Calculated properties

Calculations on cubic Laves phase Au2Na with PET-MAD-S 1.6 (machine-learned potential) yield an isotropic shear modulus μ (Hill approximation) of 27.58 GPa, a VRH Young's modulus of 73.65 GPa, a C11 of 99.38 GPa, a C12 of 62.03 GPa, a C44 of 35.82 GPa and a ν (Hill average) of 0.335.